1. Ge1 S6 Ti1 Zr1 in P3m1, trigonal: GW (G₀W₀@HSE06) calculated smallest direct gap 1.688 eV
2. Al2 As1 In4 P1 Sb4 in C2, monoclinic, external pressure of 3 GPa: MN12-SX calculated smallest direct gap 0.612 eV
3. BaCa2MgSi2O8 in P-3: CAM-B3LYP calculated smallest direct gap 10.36 eV
4. Hf1 O4 Sn1 in Cmmm, orthorhombic, external pressure of 5 GPa: DFT-LDA calculated smallest direct gap 2.627 eV
5. Ga2 N4 Sn1 Zn1 in Pmm2, orthorhombic: optB88-vdW (remark: doubtful: the gap is so narrow that the bands may be crossed or inverted) calculated smallest direct gap 0.079 eV
6. BaCu2S2 in P-3m1: DD-RSH-CAM calculated smallest direct gap 2.579 eV [observed: BaCu2S2 (α, Pnma): band gap = 2.3 eV]
7. Ba2 Lu1 O6 P1 in Fm-3m, cubic, +0.8% (001) biaxial strain: HSE calculated smallest direct gap 6.245 eV, strain-induced change in total energy 1.570 meV per atom, average in-plane stress (tensile positive) 2.472 GPa
8. ZnTaVO6 in P1, +3% biaxial strain in the (001) plane: GGA-PBEsol calculated smallest direct gap 2.497 eV